Q: What does r2SCAN give for CoGa2La3 (C2/c, #15)?
A: The energy above the hull (EAH) is 53 meV/atom, the cohesion energy is 4.13 eV per atom, the DOS at the Fermi level is 0.77 per eV per atom, the bare Sommerfeld coefficient is 10.98 mJ/(mol K²) and the ρ_calc is 6.60 g/cm³.

Q: What does r²SCAN+U give for Na2CuFeF7 (C2/c)?
A: The energy above the hull (EAH) is 6 meV/atom.